| crystal | symmetry | system | functional | remark | result |
|---|---|---|---|---|---|
| a-HfO₂ functionalized with OH at 6.7 groups/nm² | - | C atom (in C9H17N2Zr; bonded to 3 H and N; C-N 1.46 Å; one of 3 alike) of the adsorbed product of the step O-H* + ZrCp(NMe2)3 → O-Zr(C5H5)(NMe2)2* + HNMe2, 0.84 nm⁻² coverage | HSE06 ΔSCF on r²SCAN+rVV10 geometries | not checked against measurements; one small patch, and a learned potential made the glass; the product may have lower forms | ΔBE(C 1s) relative to C bound to 3 H and N in CpZr(NMe2)3 vapor -1.10 eV |
| (101) surface of α-cristobalite SiO₂ with 4.9 Q³ silanols per nm² | - | reaction O-H* + Ge(OEt)4 → O-Ge(OEt)3* + EtOH (first ligand exchange), 1.63 nm² surface cell | transition-state theory on rev-vdW-DF2//r²SCAN+rVV10 | r2SCAN+rVV10 missed its lab check on barriers | log10 of the rate constant (s⁻¹) for reaction from the adsorbed state at 100 °C 2.5; log10 of the rate constant (s⁻¹) for reaction from the adsorbed state at 200 °C 4.5; log10 of the rate constant (s⁻¹) for reaction from the adsorbed state at 300 °C 5.8; log10 of the rate constant (s⁻¹) for reaction from the adsorbed state at 400 °C 6.8 |
| substitutional Sb on a Si site at the C54 TiSi₂(001)/N-terminated TiN(111) coincidence interface | - | one solute atom per 1.38 nm², matched at 7:19 surface cells, rotated by 4.2°, TiN strained by -3.1% and -3.6%, with a the shortest axis and c the longest | RPBE | not checked against measurements; an idealized interface, with no sites tried inside the TiN | solute binding energy at the most stable site relative to a substitutional site in bulk TiSi₂, negative if bound -0.86 eV |
| In-Ga-Zn oxide (amorphous, 1:3:6 metal atomic ratio) | - | O atom (neighbours Zn at 1.98 Å (which has 4 O), Zn at 1.99 Å (4 O), Zn at 2.01 Å (4 O), In at 2.18 Å (3 O); 1.54 Å from the defect) at an O vacancy (charge 0; the missing O was bonded to 1 In, 1 Ga and 2 Zn; nearest metals In at 1.6 Å, Ga at 1.9 Å, Zn at 2.1 Å, Zn at 2.1 Å and Zn at 3.5 Å) | r²SCAN with a full core hole | such values missed their lab check; a learned potential made the glass | shift in the O K-edge absorption threshold with respect to the same atom without the defect -0.07 eV; O K-edge XAS centroid shift vs. the same atom in the defect-free structure -0.10 eV |
| tantalum nitride Ta₄N₃ | I4/mmm | Cd_Ta, vacancy-ordered rock-salt structure, lowest-energy inequivalent site | r²SCAN | not checked against measurements; the ideal crystal is unstable in this method | Cd impurity formation energy, referenced to bulk Cd and bulk Ta 2.91 eV |
| reaction Mo((CH3)3CN)2(N(CH3)2)2* → Mo((CH3)3CN)(N(CH3)2)2* + (CH3)3CN* on Mo/Si-terminated tetragonal MoSi2(110) | - | - | harmonic transition-state theory on rev-vdW-DF2 | this method missed its lab check on barriers | log₁₀ of the forward rate constant kf (s⁻¹) at 200 °C 7.3; log₁₀ of the forward rate constant kf (s⁻¹) at 300 °C 8.2; log₁₀ of the forward rate constant kf (s⁻¹) at 400 °C 8.8; log10 of the reverse rate constant in s⁻¹ at 300 °C, per site at unit coverages -9.0; log₁₀ of the surface reaction probability per collision from the gas phase at 300 °C 0.0 |
| luzonite Ga3AlAs4 | P-43m | Ag on Ga's site, an ordered alloy | DD-RSH-CAM | a charge may not be stable | free-to-bound emission linewidth at 300 K (electron capture in charge state -1) 0.18 eV |
| rutile TiO2 with 2 Gd for Ti and 1 O vacancy in 16 formula units | - | lowest arrangement found, stress-free, space group P1, the ideal rutile cell's axes a ≤ b | LDA | the same calculation in r2SCAN+rVV10 missed its lab check; the rutile cell is partly reconstructed; the rutile cell can't hold a distortion that may lower it; the cell is polar, so this may be a frozen ferroelectric's response; undoped rutile TiO2 comes out much too soft | Δε_soft/ε_ion along b 0.11 |
| the gas-phase ligand exchange Ta(CH3)2Br3 + Al(CH3)3 → Ta(CH3)3Br2 + Al(CH3)2Br | - | - | ωB97M-V on a saddle from the learned potential OrbMol-v2 | not checked against measurements; DFT didn't confirm this saddle | TS electronic energy relative to the isolated reactants (singlet surface, step 2 of 2) -53.9 kJ mol⁻¹ |
| amorphous HfF₄ (a-HfF₄) | - | ligand transfer F* + Al(C2H5)3 → C2H5* + AlF(C2H5)2, which hands C2H5 to a top Hf atom (originally bonded to 6 F), surface unit cell of 1.39 nm² | r²SCAN+rVV10 | not checked against measurements; one site of one small amorphous model | ΔE_min of the bound states found relative to the separated reactants -1.99 eV; energy of the separated products relative to the most strongly bound state found 2.14 eV |
| the reaction Mo(CH2CHCHCH2)3* → Mo(CH2CHCHCH2)2(CH2CHCHCH)* + H* on Mo(110) | - | - | RPBE//rev-vdW-DF2 | this method puts whole depositions too far uphill | reaction energy with each species adsorbed separately -0.90 eV |
| Pt3Ge2 | Cmcm | - | TASK | not checked against measurements; the lattice has imaginary phonons at 295 K in one or more functionals | Fermi surface area (both spin channels included) 23.5 Å⁻²; ⟨vF⟩ 8.11 ×10⁵ m/s; N(EF) 0.321 states/(eV atom) |
| In-Ga-Zn oxide (amorphous, 2:1:3 metal atomic ratio) | - | Zn atom (bonded to 3 O; to 4 O without the defect; 2.77 Å from the defect) at an O vacancy (charge +2; the missing O was bonded to 1 Ga and 2 Zn; nearest metals Zn at 2.0 Å, Ga at 2.4 Å, Zn at 2.7 Å, Zn at 2.8 Å and Ga at 3.3 Å) | HSE06 on r²SCAN geometries | such values missed their lab check; a learned potential made the glass; includes a lasting rearrangement of the glass | QCC C_Q for Zn-67 47.6 MHz |
| an interstitial N2 molecule in amorphous Ga-Zn oxide (Ga:Zn = 2:1) | - | mean over sites beside voids | HISS + transition-state theory with r²SCAN prefactors | a learned potential made the glass; not checked against measurements; a lower hop is often missed; one hop doesn't show how mobile it is | decimal logarithm of the lowest-barrier N₂ hopping rate per second at 100 °C, charge 0 -7.3; decimal logarithm of the lowest-barrier N₂ hopping rate per second at 250 °C, charge 0 -1.7; decimal logarithm of the lowest-barrier N₂ hopping rate per second at 400 °C, charge 0 1.4 |
| zirconium silicide ZrSi₂ | Cmcm | freestanding (010) thin film (t = 0.99 nm), 6 atomic layers thick, Si surface and Zr subsurface layers on each side, 2.14 Å apart before relaxation | PBEsol on rescaled r²SCAN geometries | not checked against measurements | energy per atom relative to the bulk crystal at 0 K (excess atoms referenced to diamond-structure Si) 0.406 eV/atom; E_excess/A_nominal at 0 K (surplus atoms vs. diamond Si) 1.96 J/m^2 |
| a single Mo adatom at an A step (with a square microfacet) of Ag(111) | - | - | transition-state theory on PBEsol with r²SCAN+rVV10's prefactor | the same calculation in r2SCAN+rVV10 missed its lab check on barriers; the adatom is metastable, as it's lower once it enters or rearranges the surface | rate constant k(25 °C) per path for descent of the step by hopping 160 s⁻¹; rate constant k(100 °C) per path for descent of the step by hopping 16000 s⁻¹; rate constant k(250 °C) per path for descent of the step by hopping 3e+06 s⁻¹; rate constant k(400 °C) per path for descent of the step by hopping 5.5e+07 s⁻¹ |